Computed values

## Cs2CdAsH (P21/m, monoclinic)
PET-OMat-S (machine-learned potential) results
formation energy: -0.3 eV/atom

## Au4In4SnBi3 (Pm, monoclinic)
PBEsol results
formation energy: -0.1 eV/atom